Calculated properties

## FeLaN2 in P3121, (0001) facet, terminated by a half-occupied layer of La, with N beneath, from the bulk band edges
r2SCAN results
electron affinity: 2.12 eV